Calculated properties

formula, space group, system, theory, density of states within about 0.4 eV of the Fermi energy [states/eV per atom]
MgPt6Sn, "P4/mmm, No. 123", "neutral platinum monovacancy (next to 4 Mg and 8 Pt), 32 atoms/cell", HSE06, 0.504